First-principles data

orthorhombic SrPb2BaO4 in Cmmm was studied in LDA (VWN) (remark: doubtful: it includes the strain energy of another functional's geometry), where its excess enthalpy over a mechanical mixture of Cmmm Ba3SrO4 and Cmmm Pb3SrO4 equals -36.88 meV atom⁻¹.